Compound  Space group  Case  Method  Remark  Result
cubic SrBaGe  F$\bar{4}$3m  -  r2SCAN  -  density 4.067 g/cm³; mean distance to the nearest neighbour 3.405 Å; lattice constant a 7.862 Å; mean distance from the Ge site to its 8 nearest neighbours 3.405 Å
hexagonal Ag$_3$Cu$_2$La  P6/mmm  -  OFR2  -  density of states within about 0.2 eV of the Fermi level 0.671 states/eV per atom
tetragonal GaCsF$_4$  P4/mmm  -  AK13  -  mean electronic relative permittivity 2.097; long-wavelength refractive index (mean over directions) 1.448; birefringence (extraordinary less ordinary index) -0.013
double perovskite TaLa$_2$NaO$_6$  -  +1.5% shear strain between [010] and [100]  BEEF-vdW  -  energy relative to the unstrained cell 0.518 meV/atom; shear stress 0.759 GPa
trigonal La$_2$BaSe$_3$  P$\bar{3}$m1  -  MS0  -  volume 30.7 Å³/atom
orthorhombic LaGeN$_2$F  Cmcm  -2.4% uniaxial strain along [100], other dimensions held  DD-RSH-CAM  -  computed smallest direct gap 3.351 eV
monoclinic AuMgCsSe$_2$  P2/c  -  PBEsol  doubtful: it relaxed to a cell whose proportions differ from the given one's by over 8%  bulk modulus 22 GPa
Cs2BaCl4  I4/mmm  -  r2SCAN+D4  -  computed smallest direct gap 5.311 eV
LiTeO3F  C2/m  -  MS-B86bl  -  computed band gap 2.82 eV
hexagonal SnAgNi$_2$  P6$_3$/mmc  -  r2SCAN  -  resistivity from phonons at 300 K (in the basal plane) 8.399 μΩ cm; resistivity from phonons at 300 K (along c) 13.82 μΩ cm; electron-phonon coupling constant λ 0.323; electrons' mean free path at 300 K 9.052 nm
BaSiF6  R-3m  -  HSE06+BSE  -  binding energy of the lowest direct exciton 1.637 eV; refractive index at 589 nm with excitons 1.517
cubic Ni$_4$TiMg  F$\bar{4}$3m  -  MACE-MPA-0 (machine-learned potential)  without LO-TO splitting  highest zone-center phonon 334 cm-1
tetragonal CdAgNaGeSe$_4$  I$\bar{4}$  +1% uniaxial strain along [100]  HSE06  without LO-TO splitting  highest zone-center phonon 280 cm-1
Ti2B  R3m  -  r2SCAN  -  density of states within about 0.2 eV of the Fermi level 0.668 states/eV per atom
orthorhombic ZrHfSi$_2$  Amm2  -  r2SCAN  -  formation energy -0.92 eV/atom
Cd2HgSeTe2  Cm  +2.25% shear strain between [001] and [010]  HSE06  -  computed smallest direct gap 0.823 eV; energy relative to the unstrained cell 1.156 meV/atom; shear stress 0.496 GPa